First-principles data

Ga3Al2P3S3 (Pmm2) was studied in DFT (r2SCAN), where its static dielectric constant κ equals 9.

Experiment gives NaIO4 (I41/a) a static permittivity of 6.3 (scheelite structure, polycrystal, 298 K). scheelite-type NaIO4 (I41/a) was studied in DFT (r2SCAN), where its static dielectric constant κ equals 8.

monoclinic AgGa(SeO4)2 (C2/m, monoclinic) was studied in DFT (r2SCAN), where its static dielectric constant κ equals 9.

tetragonal La5InTe8 (I-4, tetragonal) was studied in r²SCAN and r²SCAN+rVV10, where its static dielectric constant κ equals 24.

rhombohedral Zn2FeV3O8 (R-3m, rhombohedral) was studied in r²SCAN+U and HSE06, where its static dielectric constant κ equals 13.

BaSrCaWO6 (P-1) was studied in DFT (r2SCAN), where its static dielectric constant κ equals 24.

Ca5SnS6 (C2/m) was studied in DFT (r2SCAN), where its static dielectric constant κ equals 18.

monoclinic HfZrSeS5 (Pm, monoclinic) was studied in r²SCAN and r²SCAN+rVV10, where its static dielectric constant κ equals 11.